We ran hybrid DFT (HSE06) on Sr<sub>2</sub>NiIrO<sub>6</sub> [P1, triclinic] and found that its calculated direct band gap is 1.99 eV.
When PtInGa [P-62m, hexagonal] is calculated with DFT (r2SCAN), the imaginary part of the interband dielectric function at 3 eV is 12 and the imaginary part of the interband dielectric function at 5 eV is 7.5.
When MnFe3(PO4)4 [Pm] is calculated with r²SCAN+U shifted to the HSE06 gap, the photon energy at which the direct absorption coefficient reaches 1 μm⁻¹ is 2.90 eV, the calculated absorption onset relative to the band gap is 0.00 eV, the photon energy at which the direct absorption coefficient reaches 10 μm⁻¹ is 4.19 eV, the linear absorption coefficient (direct transitions, 589 nm) is 0.00 per μm and the maximum theoretical PV efficiency for a 0.5-micrometer-thick absorber (direct absorption only) is 4.8 %.
We ran r²SCAN+rVV10 on InGa<sub>2</sub>Br<sub>8</sub> [C2/m, monoclinic] and found that its net magnetic moment μ is 0.0 μB per atom.
We ran r²SCAN+U on Mg<sub>14</sub>CoCrO<sub>16</sub> [Pmmm, orthorhombic] and found that its net magnetic moment μ is 0.2 μB per atom.
We ran DFT (r2SCAN) on LiSr<sub>2</sub>InB<sub>4</sub>O<sub>10</sub> [P2<sub>1</sub>/c, monoclinic] and found that its average Bader volume of Li is 3.2 Å^3, its average Bader volume of Sr is 16.8 Å^3, its average Bader volume of In is 11.2 Å^3, its average Bader volume of B is 1.5 Å^3 and its average Bader volume of O is 15.0 Å^3.
When Fe<sub>3</sub>Al<sub>2</sub>Si<sub>3</sub>O<sub>12</sub> [Cc, monoclinic] is calculated with r²SCAN+U, the first-neighbor distance r(Si–O) is 1.63 Å, the first-neighbor distance r(Al–O) is 1.88 Å and the first-neighbor distance r(Fe–O) is 2.19 Å.
We ran r²SCAN+rVV10 on BaZn<sub>3</sub>Sb<sub>3</sub> [R-3, rhombohedral] and found that its V/N is 29 Å3/atom.
When BaLa<sub>2</sub>In<sub>6</sub> [P6/mmm, hexagonal] is calculated with DFT (r2SCAN), the rigidity modulus is 29.1 GPa, the modulus of elasticity is 72.1 GPa, the ν is 0.24, the D<sub>calc</sub> is 6.84 g cm⁻³, the bulk modulus of elasticity is 42.0 GPa and the universal elastic anisotropy index is 1.8.
We ran DFT (r2SCAN) on Co<sub>8</sub>Pt<sub>3</sub> [C2/m, monoclinic] and found that its 46 component of the elastic stiffness tensor in Voigt notation is -9.5 GPa.
When Ca<sub>2</sub>Co<sub>3</sub>Ga<sub>9</sub> [C2/c, monoclinic] is calculated with DFT (r2SCAN), the average net Bader charge per Ca atom is 1.31 e, the average net Bader charge per Co atom is -0.54 e and the average net Bader charge per Ga atom is -0.11 e.
We ran DFT (r2SCAN) on K<sub>2</sub>LiCoH<sub>6</sub> [P-3m1, trigonal] and found that its first-neighbor distance r(Co–H) is 1.56 Å, its first-neighbor distance r(Li–H) is 1.93 Å and its first-neighbor distance r(K–H) is 2.76 Å.